Formula  Symmetry  Functional  Remark  Strongest infrared line in HSE06 [cm⁻¹]
potassium tetraperoxotantalate (K3Ta(O2)4)  #121  HSE06  with a line 80% as strong at 531 cm⁻¹  431